First-principles data

- δ-tungsten mononitride, (101̄1)-oriented surface, W termination above N: r²SCAN work function 4.15 eV; vs experiment: WN (phase not stated): work function = 5 eV (capacitor top electrode material)
- L12 ZrRh3 (space group Pm-3m), (100) surface, ending in 2 Rh over ZrRh: r²SCAN work function 4.72 eV
- LaNiZn (space group P-62m), (11-21) surface, ending in 2 Ni over 2 La: r²SCAN work function 2.85 eV
- InZnCaSr (space group F4̄3m), (111)-oriented surface, Zn termination above Sr: r²SCAN work function 2.94 eV
- Li4(O2)3 (space group Cc), (110) surface, ending in half a plane of Li over LiO: r²SCAN work function 4.33 eV
- Au₄LaCa₂Sr (space group R3̄m), (101̄1)-oriented surface, half a layer of Sr termination above Au: r²SCAN work function 2.92 eV
- Cr₃Ba₂As₂O₂ (space group I4/mmm), (001)-oriented surface, As termination above 2 Cr: r²SCAN work function 5.17 eV
- ruthenium diboride (RuB₂) (space group Pmmn), (010)-oriented surface, half a layer of Ru termination above B: r²SCAN work function 3.87 eV
- BaLi₄ (space group P6₃/mmc), (101̄0)-oriented surface, 2 Ba termination above 2 Ba: r²SCAN work function 2.26 eV
- Ni₃Ge₂ (space group Pmma), (101)-oriented surface, Ge termination above 2 Ni: r²SCAN work function 4.78 eV
- GaPd₂Dy (space group Pnma), (001)-oriented surface, 2 Pd termination above DyGa: r²SCAN work function 3.62 eV
- Ni₂NdSi₂ (space group I4/mmm), (101)-oriented surface, half a layer of Nd termination above Ni: r²SCAN work function 3.06 eV
- CaIrGe3 (space group I4mm), (001) surface, ending in Ca over Ge: r²SCAN work function 2.71 eV
- Ir₅Mg₂GeB₂ (space group P4/mbm), (210)-oriented surface, Mg termination above 2 Ir (out of Ir₃Ge) and Mg: r²SCAN work function 4.63 eV
- TiNbO4 (space group Cm), (11-1) surface, ending in O over 2 O: r²SCAN work function 4.75 eV
- Ni₃Ca₂ (space group Cmce), (010)-oriented surface, Ca termination above Ni: r²SCAN work function 2.70 eV
- Y5PdAl4 (space group P4/mmm), (105) surface, ending in Y5PdAl4 over Y5PdAl4: r²SCAN work function 3.37 eV
- L12 PdNi₃, (110)-oriented surface, NiPd termination above 2 Ni: r²SCAN work function 4.36 eV
- Ca4Ir (space group I41/amd), (001) surface, ending in 2 Ca over Ir: r²SCAN work function 2.77 eV
- θ-Ga₂Cu, (101)-oriented surface, Ga termination above Cu: r²SCAN work function 4.31 eV
- CaPd3V4O12 (space group Im-3), (211) surface, ending in O over PdV (out of CaPdV2) and O: r²SCAN work function 5.33 eV
- Al₃Ni₂Mn (space group P4/mmm), (001)-oriented surface, Mn termination above Al: r²SCAN work function 3.56 eV
- Pd₂BaSbP (space group I4/mmm), (101)-oriented surface, Pd termination above Ba: r²SCAN work function 3.12 eV
- SnIr₂U₂ (space group P4/mbm), (100)-oriented surface, Sn termination above Ir: r²SCAN work function 4.26 eV